First-principles data

At the r²SCAN level, Cu3SrO4 in Cmmm, no. 65 shows a largest atomic moment of 0.57 μB and a magnetisation of 0.00 T.

According to r²SCAN, In2Ag2GeS6 in Cc, no. 9 has an electronic permittivity by r2SCAN of 6.00.

At the r2SCAN+rVV10 level, ZnCu2SiTe4 in I-4, no. 82 shows a volume of 26 Å³/atom.

According to r²SCAN, GdSbO4 in C2/c, no. 15 has a shear modulus of 78 GPa and a Young's modulus of 201 GPa.